O-vacancy defect in a-InGaZnO4 cooled at 3 K ps⁻¹, number of atoms: 168, sample index: 5
functional: DFT-HSE06
remark: a learned potential made the glass; not checked against measurements
long-range migration barrier from the lowest-energy site, charge state +2: 1.59 eV

interstitial H in amorphous In-Ga-Zn oxide (In:Ga:Zn = 2:3:1), 174-atom sample no. 4
functional: DFT-r2SCAN
remark: a learned potential made the glass; the activation energy is too high, to judge by measurements
long-range migration barrier from the lowest-energy site, charge state +1: 1.31 eV

H_i defect in amorphous In-Ga-Zn oxide, cation ratio In:Ga:Zn = 1:1:2, number of atoms: 162, sample index: 7
functional: HISS
remark: a learned potential made the glass; the activation energy is too high, to judge by measurements; corrected for the glass's own relaxation
long-range migration barrier from the lowest-energy site, charge state +1: 1.30 eV

an O vacancy in amorphous In-Ga oxide (In:Ga = 1:2), 180-atom sample no. 6
functional: HISS
remark: a learned potential made the glass; not checked against measurements; the highest saddle's energy is only estimated; corrected for the glass's own relaxation
long-range migration barrier from the lowest-energy site, charge state +2: 1.86 eV

vacant O site in amorphous In–Zn oxide (In:Zn = 2:1), number of atoms: 168, sample index: 7
functional: DD-PBE0
remark: a learned potential made the glass; not checked against measurements; corrected for the glass's own relaxation
long-range migration barrier from the lowest-energy site, charge state +2: 1.25 eV